With DFT (LDA), we obtain for a (110)-oriented surface of tetragonal AlMn₂Si [P4/mmm] (8.1 Å film) (remark: doubtful: it includes the strain energy of another functional's geometry) a γ_surf of 2.2 J m-2.
With r2SCAN+SOC, we obtain for Sn substituting for In (4-fold site) in CaIn5O8 [F-43m] (1 in 20) a density of states within about 0.4 eV of the Fermi energy of 0.076 states/eV per atom.
Calculations on Ti2MnSe6 [C2/m] with TASK yield a magnetic moment of 0.3 Bohr magnetons per atom.
Calculations on Cl replacing Se (ClSe) (6-fold site) in triclinic Sb₂SeTe₂ [P-1] (1 in 6) with SG4 (remark: doubtful: it includes the strain energy of another functional's geometry) yield a substitution energy E_sub of 0.1 eV.
Calculations on Mn replacing Sc (MnSc) in trigonal Al₂ScSi₂ [P-3m1] (16.7% Mn) with DFT (r2SCAN) yield a spin polarization around the Fermi energy of -6.11 %, a total spin moment m_s of the cell of 4.263 μ_B and a highest spin magnetic moment among all atomic sites of 4.047 μ_B.
Calculations on Nb replacing Ti (NbTi) in tetragonal AlPtCoTi [I-4m2] (1 in 8) with hybrid DFT (HSE06) yield a substitution energy E_sub of 1.5 eV.
With PET-OMat-S (machine-learned potential), we obtain for a neutral vacancy on the Sr sublattice (VSr) (11-fold site) in trigonal Sr₆SiSn₂ [P31m] (27-atom cell, from the pure elements) (remark: doubtful: a label or description may not fit the structure that was computed) an E_form of 1.3 eV.
Calculations on a (100)-oriented surface of tetragonal Al₅ZrSc₂ [I4/mmm] (6.1 Å film) with hybrid DFT (HSE06) yield a density of states within about 0.2 eV of the Fermi energy of 0.445 states/eV per atom.
With WC, we obtain for a nanosheet of ZrSe₂Cl₂ a VBM depth below vacuum of 5.9 eV.
With PET-MAD-S 1.6 (machine-learned potential), we obtain for YZrGe [P4/nmm] a Voigt–Reuss–Hill shear modulus of 44.30 GPa, a Young's modulus E in the Hill approximation of 111.4 GPa, a second-order elastic constant C11 of 122.9 GPa, a second-order elastic constant C12 of 67.20 GPa, a second-order elastic constant C13 of 42.16 GPa and a second-order elastic constant C33 of 139.3 GPa.
With hybrid DFT (HSE06), we obtain for orthorhombic AgCuZn₂ [Imma] a computed E_gap of 0.0 eV.
Calculations on orthorhombic Cu₂GeSSe₂ [Cmc2₁] with PET-OMat-S (machine-learned potential) yield a volume of 21 A^3/atom.
With DFT (PBEsol), we obtain for rhombohedral AgScRbCsF₆ [R3] a calculated density of 4.642 g cm⁻³, a mean nearest-neighbour distance of 2.271 angstrom, a lattice parameter a of 6.263 angstrom, a length of lattice vector c of 15.33 angstrom, a Rb–neighbour distance averaged over the 12 closest atoms of 3.137 angstrom and a Cs–neighbour distance averaged over the 12 closest atoms of 3.137 angstrom.
Calculations on the (100) surface of Cd2ZnSeTe2 [I-4m2] (11.0 Å film) with DFT (r2SCAN) yield a VBM depth below vacuum of 5.5 eV.
Calculations on a neutral Mn-on-Pt antisite in MnPtNi2 [P4/mmm] (32-atom cell, from the pure elements) with DFT (r2SCAN) yield an E_form of 0.8 eV.
With DFT (PBEsol), we obtain for CaTi2WO8 [C2/m] a ΔH_f of -2.8 eV atom⁻¹.
Calculations on tetragonal AgTl₅O₂S [P4/mmm] with PBEsol+D3(BJ) yield a density of states within about 0.4 eV of the Fermi energy of 0.173 states/eV per atom.
With SCAN, we obtain for In replacing Mg (InMg) in orthorhombic GaMg [Cmcm] (1 in 12) (remark: doubtful: it includes the strain energy of another functional's geometry) a substitution energy E_sub of 0.5 eV.
With DFT (PBEsol), we obtain for Pd replacing Ti (PdTi) in tetragonal TiS₂ [I4₁/amd] (1 in 8) a substitution energy E_sub of 3.7 eV.
With vdW-DF, we obtain for tetragonal Ir₂BaB₂ [I4/mmm] a density of states within about 0.4 eV of the Fermi energy of 0.272 states/eV per atom.
Calculations on tetragonal ZnAu₂Y₃ [P4/mmm] with MGGAC yield a computed E_gap of 0.0 eV.
With LDA+U, we obtain for triclinic V₂NiF₁₂ [P-1] a highest spin magnetic moment among all atomic sites of 1.759 μ_B.
Calculations on a (11-20)-oriented surface of rhombohedral GaMo₂C [R3m] (9.0 Å film) with hybrid DFT (HSE06) (remark: doubtful: it includes the strain energy of another functional's geometry) yield a γ_surf of 2.5 J m-2.
Calculations on orthorhombic Cu₂BaP₄ [Fddd] with DFT (PBEsol) yield a density of states within about 0.4 eV of the Fermi energy of 0.181 states/eV per atom.
With hybrid DFT (HSE06), we obtain for a (010)-oriented surface of orthorhombic SnSiGe₂ [Pmc2₁] (7.1 Å film, hydrogen-capped) a VBM depth below vacuum of 4.7 eV.
Calculations on MnP-type MoAs with DFT (r2SCAN) yield a θ_D from elastic constants of 414.6 K.
Calculations on La2ScPd4Sb3 [P-4m2] with PET-OMat-S (machine-learned potential) yield a second-order elastic constant C44 of 14.77 GPa and a Poisson's ratio (Hill) of 0.381.
Calculations on a nanosheet of orthorhombic BiSbTe₃ [Pmn2₁] (2 layers) with TM yield an electron effective mass of 0.14 m_0.
With rev-vdW-DF2, we obtain for a (110)-oriented surface of tetragonal Zr₂AsN [P4/mmm] (5.0 Å film) (remark: doubtful: it includes the strain energy of another functional's geometry) a γ_surf of 0.2 J m-2.
Calculations on a (001)-oriented surface of monoclinic AgBaI₃ [C2/m] (5.1 Å film) with hybrid DFT (HSE06) yield a mean nearest-neighbour distance of 2.954 angstrom, a slab thickness between the outermost nuclei of 4.270 angstrom and a closest atom–atom distance of 2.854 angstrom.
Calculations on Cs replacing Ba (CsBa) in rhombohedral double perovskite TaBiBa₂O₆ (1 in 8) with DFT (PBEsol) (remark: doubtful) yield a substitution energy E_sub of 3.5 eV.
With HSE06+D3(BJ), we obtain for Se replacing S (SeS) in monoclinic KN₂O₂SF₅ [P2₁/m] (1 in 4) a substitution energy E_sub of 1.0 eV.